- Hf8As7 in Fm-3m: a learned potential, on a structure that the potential relaxed and DFT didn't equilibrium volume V_0 from ML force field relaxation only (no DFT relaxation) 20.10 Å^3/atom, ΔE_f with both energy and relaxation from an ML potential instead of DFT -0.967 eV/atom, energy relative to competing phases from a machine-learning potential, on a geometry optimized with the potential but not with DFT 178 meV atom⁻¹
- AcP2PaPt2 in P-3m1, no. 164: r²SCAN net magnetic moment μ 0.00 Bohr magnetons per atom
- Pt2HgZn in P4/mmm: PBEsol phonon-limited resistivity along the most conductive direction at 300 K 3.17 micro-ohm cm, ratio of the resistivity along the least conductive direction to that along the most conductive 1.59, phonon contribution to the electrical resistivity at 77 K (Ziman formula) 0.87 micro-ohm cm, phonon-limited temperature coefficient of resistivity α (300 K) 0.34 % per K, τ_Drude(300 K) 24.6 fs, Drude plasma frequency ω_p from PBEsol 6.88 eV
- As2NdNiSc in P63mc, no. 186: PBEsol, Reuss's bound at 300 K PBEsol Reuss bulk modulus K_R at 300 K 102 GPa
- O5Rb4U in I4, no. 79, temperature: 300: Boltzmann equation in PET-OMat, on a structure that the potential relaxed and DFT didn't average lattice thermal conductivity at 300 K from the Boltzmann transport equation with a machine-learned potential 1.38 W/m-K, largest eigenvalue of the κ_l tensor at 300 K (MLIP + BTE) 1.47 W/m-K, lattice thermal conductivity along the least conductive direction at 300 K (BTE, machine-learned potential) 1.30 W/m-K, max/min LTC anisotropy at 300 K (MLIP-BTE) 1.13, MLIP-BTE average κ_lat at 300 K with no isotope scattering 1.39 W/m-K, mean frequency-normalised phonon linewidth at 300 K from MLIP-based Boltzmann transport 5.6 %
- F7KLu2 in Cmmm, no. 65: r²SCAN+rVV10 net magnetic moment μ 0.00 Bohr magnetons per atom
- PdSSe in Pca21, no. 29, temperature: 300: Boltzmann equation in PET-MAD (on a structure that the potential relaxed and DFT didn't) cutoff MFP giving half of the total lattice thermal conductivity at 300 K by the BTE with a machine-learned force field 32.9 nm
- Al2GaRu2 in I4/mmm, no. 139: PBEsol phonon-limited resistivity along the most conductive direction at 300 K 8.03 micro-ohm cm, ratio of the resistivity along the least conductive direction to that along the most conductive 5.02, phonon contribution to the electrical resistivity at 77 K (Ziman formula) 1.47 micro-ohm cm, phonon-limited temperature coefficient of resistivity α (300 K) 0.379 % per K, τ_Drude(300 K) 25.7 fs, Drude plasma frequency ω_p from PBEsol 4.17 eV